First-principles data

NiCuAl2 (P4/mmm), neutral aluminum vacancy, cell size N_atoms = 32 by AM05 => density of states within about 0.4 eV of the Fermi level 0.302 states/eV per atom
CrCo3S4Br4, 2D form by DFT-PBE => mean distance to the nearest neighbour 2.318 Å, height between the outermost atoms 5.503 Å, lattice constant a 6.858 Å, lattice constant b 8.997 Å, mean distance from Cr to its 6 nearest neighbours 2.406 Å, mean distance from Co to its 6 nearest neighbours 2.322 Å
ordered Ge2.5Si0.5N4 (F-43m), neutral nitrogen vacancy (next to 3 Ge and 1 Si), 28-site supercell, all Δμ = 0 relative to the elemental phases by revPBE+D3(BJ) (remark: doubtful: it includes the strain energy of another functional's geometry) => defect formation energy 3.51 eV
alpha′-CoFe(110), 11.9-Å-thick slab by DFT-PBE => density of states within about 0.2 eV of the Fermi level 0.664 states/eV per atom, spin polarisation near the Fermi level -52.58 %, largest spin moment on one atom 2.840 μB
ScCu2GaO4 (P-3m1), neutral copper vacancy, cell size N_atoms = 32 by DFT-PBE => net spin moment of the cell 1 μB, largest spin moment on one atom 0.125 μB
osbornite (titanium(III) nitride), tin dopant on a titanium site, site fraction 1/16 by DFT-PBE => lattice constant a 4.283 Å, mean distance from the doped site to its 6 nearest neighbours 2.166 Å, change in volume per atom 2.415 %
1T-platinum(IV) selenide (P-3m1), bismuth dopant on a selenium site, site fraction 1/18 by DFT-PBE (remark: doubtful: the average over energy may be far from the value at the Fermi level itself, and can even change the other way) => density of states within about 0.4 eV of the Fermi level 0.272 states/eV per atom
Ta2NbC3 (P-3m1), neutral carbon interstitial, cell size N_atoms = 24 by DFT-PBEsol => density of states within about 0.4 eV of the Fermi level 0.319 states/eV per atom
ordered Sn0.5Ge0.5Se2 (P21/c) by DFT-PBEsol => mean distance from Ge to its 6 nearest neighbours 2.781 Å
body-centered cubic columbium(110), 14.0-Å-thick slab by DFT-PBE => surface energy 2.08 J/m2; vs measured: Nb (Im-3m): mean surface energy 2.1 J/m² (high temperature, near melting point)
cadmium monoantimonide(010) (Pbca), 8.4-Å-thick slab by DFT-PBE => mean distance to the nearest neighbour 2.823 Å, distance between the film's outermost nuclei 6.050 Å, shortest distance between two atoms 2.802 Å
ordered ZnSn0.5Si0.25Ge0.25N2 (P1) by DFT-r2SCAN => hole mass (harmonic mean over directions) 0.520 m_e, energy of mixing from Zn2SnGeN4 and Zn2SnSiN4 in the Pc structure 2.414 meV/atom